tetragonal CrNb₂Ti (P4/mmm); DFT (PBEsol) (remark: doubtful: the cell is unstable against strain in DFT); single-crystal elastic constant C11: 260.2 GPa; single-crystal elastic constant C12: 135.4 GPa; single-crystal elastic constant C13: 134.1 GPa; single-crystal elastic constant C33: 215.9 GPa; single-crystal elastic constant C44: -20.87 GPa
tetragonal Al₂PtRh (I4̄m2); SevenNet-l3i5 (machine-learned potential); single-crystal elastic constant C11: 250.2 GPa; single-crystal elastic constant C12: 234.0 GPa; single-crystal elastic constant C13: 127.2 GPa; single-crystal elastic constant C33: 250.0 GPa; single-crystal elastic constant C44: -13.26 GPa
hexagonal TaTi₅ (P6̄2m); DFT (r2SCAN) (remark: doubtful: the cell is unstable against strain in DFT); single-crystal elastic constant C11: 112.4 GPa; single-crystal elastic constant C12: 186.4 GPa; single-crystal elastic constant C13: 86.15 GPa; single-crystal elastic constant C33: 220.3 GPa; single-crystal elastic constant C44: 31.53 GPa
trigonal CNbZr (P3m1); DFT (PBEsol) (remark: doubtful: the cell is unstable against strain in DFT); single-crystal elastic constant C11: 364.8 GPa; single-crystal elastic constant C12: 91.23 GPa; single-crystal elastic constant C13: 82.39 GPa; single-crystal elastic constant C33: 315.0 GPa; single-crystal elastic constant C44: -10.53 GPa